| compound | system | method | ΔE for the lowest-energy Cu↔Ga site swap [eV] |
|---|---|---|---|
| chalcopyrite copper gallium telluride | elements: Cu and Ga | r2SCANh | 0.88 |